Simulation summary

crystal  case  functional  remark  Ec − E(+1/-1), lowest-energy site for each charge state [eV]
H interstitial defect in amorphous InGaZnO4  independent structural model 2 with 168 atoms  r2SCAN  a learned potential made the glass; not checked against measurements; the RPA puts such levels lower in energy; the trap may ionise in a larger cell  -0.90